a free-standing (100) film of 6 cation layers cut from polar orthorhombic (Pca21) ZrO2, polar axis c, with 1 HF taken up on each face per 26 Å² cell by HSE06 on r²SCAN+rVV10 geometries (remark: not checked against measurements; sensitive to the arrangement of H; the k-mesh can miss a band edge) → electron affinity (from the bulk band edge, mean of both faces) 3.27 eV
isolated slab with 7 metal-atom layers built from bulk P21/c Hf₀.₅Zr₀.₅O₂ in the (110) orientation, Hf and Zr in alternate planes, bare by one-shot HSE06 on r²SCAN+rVV10 orbitals and geometries (remark: not checked against measurements; the k-mesh can miss a band edge) → electron affinity (from the bulk band edge, face with the higher vacuum level) 1.51 eV, electron affinity (from the bulk band edge, face with the lower vacuum level) 1.37 eV
free-standing (100) slab of antipolar orthorhombic (Pbca) HfO₂ with 5 cation layers, indexed on a 10.0 × 5.2 × 5.0 Å cell, bare by one-shot HSE06 on r²SCAN+rVV10 orbitals and geometries (remark: not checked against measurements; the k-mesh can miss a band edge) → electron affinity (from the bulk band edge, face with the higher vacuum level) 2.55 eV, electron affinity (from the bulk band edge, face with the lower vacuum level) 2.31 eV